Simulation summary

Compound; Space group; Functional; Shifted CNL position E_CNL − EC [eV]
Zn3TeSe2; #9; derived from HSE06 and from an estimate of the branch point (r²SCAN); -0.935
RaGeS3; #14; derived from HSE06 and from an estimate of the branch point (r²SCAN+rVV10); -1.544
InAlTe3; #9; derived from HSE06 and from an estimate of the branch point (r²SCAN+rVV10); -1.051
Ba6BiP3; #11; derived from HSE06 and from an estimate of the branch point (r²SCAN+rVV10); -0.669
calcite-type GaBO3; #167; derived from HSE06 and from an estimate of the branch point (r²SCAN); -2.155
Ba6SbP3; #11; derived from HSE06 and from an estimate of the branch point (r²SCAN+rVV10); -0.658
quartz-type GaAsO4; -; derived from HSE06 and from an estimate of the branch point (r²SCAN); -1.109